{"compound": "monoclinic indium manganese zirconium sulfide (In2MnZr2S6)", "space_group": "C2/m", "system": "(010) face, 10.9 Å film", "method": "r²SCAN+rVV10", "remark": "not the ground state", "net spin moment [Bohr magnetons per atom]": 0.45}